CuMnCl4 in Cmmm by DFT (PBE) (remark: doubtful: it relaxed to a cell whose proportions differ from the given one's by over 8%; without LO-TO splitting) => top optical phonon 283 cm-1
CuPt-ordered GaP₀.₅As₀.₅, +1.5% uniaxial strain along [0001] by r²SCAN+D3(BJ) => energy relative to the unstrained cell 2.300 meV/atom, uniaxial stress, positive in tension 2.337 GPa
barium dioxide in I4₁/amd, No. 141 by DFT (PBEsol) => energy relative to the I4/mmm structure 1006 meV/atom
AgCuAl₃ in P2/m, No. 10, +1% uniaxial strain along [100], other dimensions held by DFT (LDA) => density of states within about 0.2 eV of the Fermi level 0.274 states/eV per atom